{"compound": "Cs2 S3 Si1", "space_group": "C2/m", "method": "HSE06", "calculated band-gap energy [eV]": 4.07}
{"compound": "As8 Ge17 P24 Zn15", "space_group": "P1", "system": "without spin polarization", "method": "r2SCANh", "E_f [eV/atom]": -0.24}